Simulation summary

Compound & System & Theory & Remark & Excess energy over the rutile-type (P42/mnm) bulk crystal [meV per cation] & Relative energy of the corresponding bulk phase (bulk rutile, P42/mnm, taken as zero) [meV per cation] \\
\hline
isolated TiO2(100) slab of 4 cation planes built from the α-PbO2-like Pbcn phase & indexed on a 4.5 × 5.5 × 4.9 Å cell, bare & PBEsol on r2SCAN+rVV10 geometries & not checked against measurements; these methods wrongly put other TiO2 phases below rutile & 517.0 & -23.0 \\